Computed values

crystal & system & functional & remark & result \\
\hline
CH$_{2}$C(a) → CHC(a) + H(a) on RuAl(110)-Al/Ru & - & RPBE//rev-vdW-DF2 & not checked against measurements & reaction energy with each species adsorbed separately 0.09 eV \\
reaction Ti(CH3CH(CH3)O)4* → Ti(CH3CH(CH3)O)3(CH3C(CH3)O)* + H* on Si/Ti-terminated Ti5Si3(0001) & - & optB88-vdW//rev-vdW-DF2 & this method puts whole depositions too far uphill; the program warned about an electronic state & reaction energy with each species adsorbed separately -0.51 eV \\
reaction Hf(CH3O)(MeCp)2(NH2)* → Hf(CH3O)(MeCp)2(NH)* + H* on Hf/N-terminated HfN(100) & - & RPBE//rev-vdW-DF2 & this method puts whole depositions too far uphill & reaction energy with each species adsorbed separately -0.03 eV \\
Ru(10$\bar{1}$0) whose terrace holds 1.1 Cl atoms per nm² & etch step *RuOCl + *Cl → RuOCl2(g) (the Ru is an adatom, and takes Cl from the terrace), simulation cell with a 0.92 nm² cross-section parallel to the surface & r²SCAN+rVV10 & not checked against measurements; r2SCAN+rVV10's magnetism here may be an artefact; the open-shell product is less sure & ΔE$_{r}$ for forming the separated products 7.27 eV; desorption energy (E$_{des}$) of the gas-phase product 6.92 eV \\
Si(100)-(2×1) slab fully Br-capped at the dimers, one Br per dimer atom & etch step (*Si)2SiBr2 → the surface without it + SiBr2(g) (SiBr2 leaving; once the site has reacted with 1 Br2), simulation cell with a 1.18 nm² cross-section parallel to the surface & HSE06-D3(BJ)//r²SCAN+rVV10 & not checked against measurements; includes the strain of a crowded layer; one ligand starts as a bridge to another atom; other bonds change too & reaction energy excluding product desorption 0.61 eV \\
reaction Hacac* → acac* + H* on Al/Cu-terminated η2-CuAl(001) (axes b < c < a) & Hacac: acetylacetone (enol), acac: acetylacetonate & rev-vdW-DF2 & not checked against measurements & reaction energy with each species adsorbed separately -0.18 eV \\
SiH$_{3}$N(CH$_{3}$)$_{2}$* → N(CH$_{3}$)$_{2}$* + SiH$_{3}$* on Si-precovered (14.4 nm⁻²) Ru/Si-terminated CsCl-type RuSi(110) & 0.97 nm² of surface per periodic cell & RPBE//rev-vdW-DF2 & not checked against measurements; the surface itself rearranges & reaction energy with each species adsorbed separately -0.80 eV \\
reaction Zr(CH3)2Cp2* → Zr(CH3)Cp2* + CH3* on Al-terminated D023-ZrAl3(110) & - & optB88-vdW//rev-vdW-DF2 & this method puts whole depositions too far uphill & reaction energy with each species adsorbed separately -0.77 eV \\
the reaction Si2H6* → 2 SiH3* on Si-terminated NbSi2(10-12) precovered with 16.3 F per nm² & 1.53 nm² cell & RPBE//rev-vdW-DF2 & not checked against measurements; the surface itself rearranges; it may split as it lands; the layer rearranges into a higher form than its reference, and a lower one may exist; the layer has a lower arrangement that the search missed; may include a further rebuilding of the surface & reaction energy with each species adsorbed separately 2.18 eV \\
non-crystalline GeSe$_{2}$ & reaction Se-Se + H2S → Se-SH + H-Se of one molecule with one Se-Se bond, minimum from a search over such bonds & r²SCAN+rVV10 & this method missed its lab check on reaction energies; a learned potential made the glass & reaction energy ΔE referenced to the isolated molecule and the bare glass, negative if favorable -0.08 eV \\
the reaction HfF4* + SiCl3* → HfF3* + SiCl3F* on Si-terminated HfSi(210) (axes b < c < a) & - & r²SCAN+rVV10//rev-vdW-DF2 & this method puts whole depositions too far uphill & reaction energy with each species adsorbed separately 2.18 eV \\
anatase TiO$_{2}$(001) ALD starting surface with 4.7 terminal hydroxyls (OH) per nm² & reaction O-H* + TiI4 → O-TiI3* + HI (first ligand exchange), cell cross-section 1.28 nm² parallel to the surface & rev-vdW-DF2//r²SCAN+rVV10 & not checked against measurements & reaction energy from separated reactants to separated products -0.10 eV; ΔE$_{rxn}$ from the separated reactants to the separated products, at the most favourable site found -0.39 eV; energy change from separated reactants to products still adsorbed on the surface -0.50 eV; E$_{des}$ of the gaseous product 0.40 eV \\